Simulation summary

## Bi₂Se₃O₁₀ (C2/c), Al at the Se position (3-fold site), 1 in 6
r2SCAN results
net spin moment of the cell: 1 μB
largest spin moment on one atom: 0.258 μB